DFT results

Q: What does rev-vdW-DF2 give for O2 adsorbed on Ir(211) precovered with 1.6 (Cp) per nm² (1.82 nm² cell)?
A: The d_min(O–Ir), adsorbate O to surface Ir is 1.92 Å and the intra-adsorbate O–O bond length is 1.48 Å.